DFT results

When Co2PdSiO4 (Fmm2) is calculated with r²SCAN, the unit cell dimension a is 6.605 angstrom, the b-axis lattice constant is 6.640 angstrom, the unit cell dimension c is 8.542 angstrom, the theoretical density is 5.610 g/cm^3, the mean distance to the closest neighbouring atom is 1.792 angstrom and the d_min(O–first shell) is 1.632 angstrom.
We ran HSE on cubic BiAlBa2O6 (Fm-3m) and found that its theoretical density is 7.580 g/cm^3, its mean distance to the closest neighbouring atom is 2.151 angstrom, its unit cell dimension a is 8.100 angstrom and its average of the 8 shortest interatomic distances from the Ba site is 2.865 angstrom.